compound & method & remark & result \\
\hline
Σ5 (310)[001] symmetric tilt grain boundary in rock-salt TiC & r2SCAN + Landauer transport & this method missed its lab check on pure metals' clean boundaries; may not be converged & area-normalized resistance 25.5 fΩ m²; mean electron reflection probability 88.9 %; area-normalized Landauer conductance 0.03492 ×10¹⁵ S/m² \\
asymmetric 51.7° grain boundary (6 -8 5)/(2 0 -1) (Σ25) in bcc Mo & PBEsol + Landauer transport & the same calculation in r2SCAN missed its lab check & area-normalized resistance 0.912 fΩ m²; mean electron reflection probability 53.1 %; area-normalized Landauer conductance 0.5827 ×10¹⁵ S/m² \\
the Σ19 (331)[1-10] symmetric tilt grain boundary in fluorite NiSi2 & PBEsol + Landauer transport & the same calculation in r2SCAN missed its lab check on pure metals' clean boundaries & area-normalized resistance 1.84 fΩ m²; mean electron reflection probability 52.1 %; area-normalized Landauer conductance 0.2837 ×10¹⁵ S/m² \\
(0001) twinning boundary in the WC-type phase of MoP & r2SCAN + Landauer transport & this method missed its lab check on pure metals' clean boundaries & area-normalized resistance 0.179 fΩ m²; mean electron reflection probability 11.7 %; area-normalized Landauer conductance 0.6536 ×10¹⁵ S/m² \\
(102)[010] symmetric tilt grain boundary in θ-CuAl2 & r2SCAN + Landauer transport & this method missed its lab check on pure metals' clean boundaries; may include another fault beside the boundary & area-normalized resistance 0.815 fΩ m²; mean electron reflection probability 45.8 %; area-normalized Landauer conductance 0.5623 ×10¹⁵ S/m² \\
(55$\bar{1}$)/(117) asymmetric tilt interface between two fcc Al grains in the Σ3 misorientation about [1$\bar{1}$0] & LAK + Landauer transport & the same calculation in r2SCAN missed its lab check & area-normalized resistance 0.247 fΩ m²; average reflection probability R for electrons incident from the (55$\bar{1}$) grain 23.9 %; average reflection probability R for electrons incident from the (117) grain 27.1 %; area-normalized Landauer conductance 1.032 ×10¹⁵ S/m² \\
hcp Ru (32$\bar{5}$4) twin boundary & r2SCAN + Landauer transport & this method missed its lab check & area-normalized resistance 0.627 fΩ m²; mean electron reflection probability 50.7 %; area-normalized Landauer conductance 0.8087 ×10¹⁵ S/m² \\
the (109)[010] symmetric tilt grain boundary in C11b MoSi2 & PBEsol + Landauer transport & the same calculation in r2SCAN missed its lab check on pure metals' clean boundaries; sensitive to the cell, as the crystal has few channels & area-normalized resistance 7.75 fΩ m²; mean electron reflection probability 53.6 %; area-normalized Landauer conductance 0.06918 ×10¹⁵ S/m² \\